Computed values

At the TASK level, an As vacancy near the heterointerface of Al0.25Ga0.75As grown pseudomorphically on GaAs(001) (distance from interface 1 into GaAs = 3.5 Å, 4 bonds to Ga) (remark: one site in one model; shallow levels aren't counted; the defect moves or rebonds away from this site) shows a stable charge with the Fermi level at the VBM of GaAs of 1 e and a stable charge with the Fermi level at the CBM of GaAs of -3 e.

According to optB86b-vdW on r2SCAN geometries, Cu(Mo) in Mo3Al (Pm-3n) (chemical potentials bounded by the elemental phases or spontaneous vacancy formation, competing compounds not considered) (remark: not checked against measurements) has a solution energy (Mo-rich, Cu from bulk Cu) of 1.73 eV and a solution energy (Al-rich, Cu from bulk Cu) of 1.43 eV.

At the r2SCAN meta-GGA level, a Ga atom (bonded to 4 O; 3.25 Å from the defect) at an O vacancy (charge +2; the missing O was bonded to 3 Ga; nearest metals Ga at 1.6 Å, Ga at 2.5 Å, Ga at 2.7 Å, Ga at 3.2 Å and Ga at 3.3 Å) in amorphous Ga2O3 (remark: not checked against measurements; a learned potential made the glass; without the cell's charged background, about 0.2 eV higher per unit of positive charge; with the core hole its sign may differ) shows an initial-state Ga 1s binding-energy shift (relative to its element's mean in the defect-free film) of -0.48 eV and an initial-state Ga 1s binding-energy shift (relative to the same atom without the defect) of -0.29 eV.

At the transition-state theory on PBEsol with r2SCAN+rVV10's prefactor level, a lone O ad-atom on Cu(110) (remark: the same calculation in r2SCAN+rVV10 missed its lab check on barriers) shows a rate per path of hopping in the second easiest direction (25 °C) of 450000 s⁻¹, a rate per path of hopping in the second easiest direction (100 °C) of 9.3e+06 s⁻¹, a rate per path of hopping in the second easiest direction (250 °C) of 2.9e+08 s⁻¹ and a rate per path of hopping in the second easiest direction (400 °C) of 1.9e+09 s⁻¹.

At the r2SCAN with semicore states level, an In atom (bonded to 6 O at 2.07 to 2.53 Å) in amorphous In-Ga oxide (In:Ga = 1:1) (defect-free, quenched sample 7) (remark: such values missed their lab check, which had only other elements; a learned potential made the glass) shows a quadrupole coupling C_Q of ¹¹⁵In of 303 MHz.

At the optB88-vdW//rev-vdW-DF2 level, the reaction Si3H8* → SiH3SiH2SiH2* + H* on Si-terminated TaSi2(10-12) precovered with 11.8 Si per nm² (1.53 nm² cell) (remark: the same calculation in rev-vdW-DF2 missed its lab check on clean surfaces' barriers) shows an activation barrier from the adsorbed reactant of 0.59 eV, a reverse activation barrier from the separately adsorbed products of 1.72 eV and an energy of the transition state relative to the gas-phase reactant of -0.18 eV.

According to rev-vdW-DF2, the reaction CH2C(O)CHC(O)O* → CH2C(O)CHCO* + O* on Rh(100) (remark: not checked against measurements) has a reaction energy (each species adsorbed separately) of -0.13 eV.

According to r2SCAN+rVV10 on r2SCAN geometries, one impact of a neutral 25 eV Ar atom on fluorinated m-HfO2(-111) holding 18.3 F/nm², after 2.3/nm² exchanges of O for 2 F (incident along the surface normal, on a trajectory passing 1.32 Å from the F atom 1.0 Å above the top and 0.56 Å from the Hf atom 0.5 Å below the top, substrate at 0 K) (remark: not checked against measurements; one trajectory, not a mean; too near zero to tell its sign) has a lasting energy change (of the relaxed slab and whatever left it, at rest, over the untouched slab and the free projectile) of 0.14 eV.

According to binary-encounter-Bethe (BEB) theory on G0W0 levels//ωB97X-D3(BJ), gaseous Co(OH)2 (name: dihydroxocobalt) (remark: not checked against measurements) has a total electron-impact ionization cross section at 10 eV of 0.00311 Å², a total electron-impact ionization cross section at 12 eV of 0.163 Å², a total electron-impact ionization cross section at 15 eV of 0.983 Å², a total electron-impact ionization cross section at 20 eV of 2.48 Å², a total electron-impact ionization cross section at 30 eV of 4.65 Å² and a total electron-impact ionization cross section at 50 eV of 6.81 Å².

At the rev-vdW-DF2 level, C2H5 adsorbed on Ru(0001) precovered with 2.5 acac per nm² (1.59 nm² cell, acac: acetylacetonate) shows a net Bader charge on the adsorbate of -0.29 e, a work function change on adsorption of -0.04 eV and a highest harmonic wavenumber of the adsorbate of 3065 cm-1.

At the DFT (PBEsol) level, Mg cluster with 5 atoms on Ta(110) (most stable structure located, not reacted with the substrate) (remark: the same calculation in r2SCAN+rVV10 missed its lab check) shows a binding energy per atom against isolated adatoms (positive if bound) of 0.01 eV, an energy per atom relative to the bulk metal of -0.44 eV, a binding energy per atom against free atoms (positive if bound) of 2.16 eV and an energy to split into adsorbed clusters of 3 and 2 atoms of 0.14 eV.

At the HSE06 hybrid DFT level, a zinc atom occupying a boron lattice site in c-boron nitride (charge 0, spin 1/2, about C3v symmetry, nucleus: Zn with 4 N at 1.80 to 1.86 Å, part of the defect, 1.86 Å from the atom with the most spin) (remark: the isotropic part lacks core polarization) shows an isotropic ⁶⁷Zn hyperfine coupling a of -49.4 MHz and an axial ⁶⁷Zn hyperfine coupling b (A∥ = a + 2b) of 18.0 MHz.